{"compound": "NbWMo", "system": "(010) film, about 9 Å thick (on the ordered crystal's own axes), with Ta for the outermost Mo", "method": "DFT-PBE", "mean distance to the nearest neighbour [Å]": 2.736, "height between the outermost atoms [Å]": 6.938, "distance from a replaced site to the nearest atom of the rest of the film [Å]": 2.733}
{"compound": "wurtzite indium phosphide(10-10) slab", "space_group": "P63mc", "system": "7.3 Å film", "method": "DFT-PBE", "mean distance to the nearest neighbour [Å]": 2.526, "distance between the film's outermost nuclei [Å]": 5.447, "shortest distance between two atoms [Å]": 2.487}
{"compound": "Ag2CuSn", "space_group": "P21/m", "system": "(010) surface, 6.9 Å film", "method": "DFT-PBEsol", "mean distance to the nearest neighbour [Å]": 2.731, "distance between the film's outermost nuclei [Å]": 4.926, "shortest distance between two atoms [Å]": 2.643}
{"compound": "NbRu2Al", "space_group": "Fm-3m", "system": "(110) surface, 6.5 Å film", "method": "DFT-PBEsol", "mean distance to the nearest neighbour [Å]": 2.586, "distance between the film's outermost nuclei [Å]": 4.556, "shortest distance between two atoms [Å]": 2.541}
{"compound": "boron nitride", "space_group": "P-6m2", "system": "2D sheet, 2 layers", "method": "r2SCAN+rVV10", "mean distance to the nearest neighbour [Å]": 1.444, "height between the outermost atoms [Å]": 3.294, "mean spacing of the layers [Å]": 3.292}
{"compound": "Fe3Sn", "system": "slab cut parallel to the (0001) plane, about 8 Å thick, with Si for the outermost Sn", "method": "DFT-PBEsol", "mean distance to the nearest neighbour [Å]": 2.462, "height between the outermost atoms [Å]": 6.143, "distance from a replaced site to the nearest atom of the rest of the film [Å]": 2.522}
{"compound": "ScGaO3(100) slab", "space_group": "C2/m", "system": "18.8 Å film", "method": "DFT-PBEsol", "mean distance to the nearest neighbour [Å]": 1.886, "distance between the film's outermost nuclei [Å]": 16.65, "shortest distance between two atoms [Å]": 1.823}
{"compound": "Bi2In2As3Br3", "space_group": "Cm", "system": "sheet, 2 layers", "method": "PBE+D3(BJ)", "mean distance to the nearest neighbour [Å]": 2.742, "height between the outermost atoms [Å]": 17.26, "mean spacing of the layers [Å]": 10.00}
{"compound": "aluminum antimonide(110) slab", "system": "10.9 Å film", "method": "DFT-PBEsol", "mean distance to the nearest neighbour [Å]": 2.651, "distance between the film's outermost nuclei [Å]": 9.213, "shortest distance between two atoms [Å]": 2.630}
{"compound": "B2 ScRu(110) slab", "system": "9.0 Å film", "method": "DFT-PBEsol", "mean distance to the nearest neighbour [Å]": 2.690, "distance between the film's outermost nuclei [Å]": 6.643, "shortest distance between two atoms [Å]": 2.688}
{"compound": "HfZrN2(11-20) slab", "space_group": "P-6m2", "system": "7.9 Å film", "method": "DFT-PBE", "mean distance to the nearest neighbour [Å]": 2.170, "distance between the film's outermost nuclei [Å]": 6.329, "shortest distance between two atoms [Å]": 2.070}
{"compound": "In2GaAs2Sb(010) slab", "space_group": "Imm2", "system": "19.3 Å film", "method": "DFT-r2SCAN", "mean distance to the nearest neighbour [Å]": 2.557, "distance between the film's outermost nuclei [Å]": 17.54, "shortest distance between two atoms [Å]": 2.461}
{"compound": "gamma-P3N5", "space_group": "Imm2", "system": "(100) surface, 6.5 Å film", "method": "DFT-r2SCAN", "mean distance to the nearest neighbour [Å]": 1.619, "distance between the film's outermost nuclei [Å]": 5.511, "shortest distance between two atoms [Å]": 1.537}
{"compound": "GaAlN2", "space_group": "P4/mmm", "system": "(110) surface, 4.1 Å film", "method": "DFT-PBEsol", "mean distance to the nearest neighbour [Å]": 2.032, "distance between the film's outermost nuclei [Å]": 2.198, "shortest distance between two atoms [Å]": 1.993}
{"compound": "InGa2Al3Sb6(10-10) slab", "space_group": "P31m", "system": "20.0 Å film", "method": "DFT-PBE", "mean distance to the nearest neighbour [Å]": 2.695, "distance between the film's outermost nuclei [Å]": 18.57, "shortest distance between two atoms [Å]": 2.638}
{"compound": "TiNbCN(11-20) slab", "space_group": "R3m", "system": "6.1 Å film", "method": "DFT-PBEsol", "mean distance to the nearest neighbour [Å]": 2.039, "distance between the film's outermost nuclei [Å]": 4.650, "shortest distance between two atoms [Å]": 1.957}